First-principles data

According to anisotropic Eliashberg theory in PBEsol, Ti₂Cu₂SiP (Pmc2₁) has an anisotropic Eliashberg Tc of 0.0 K.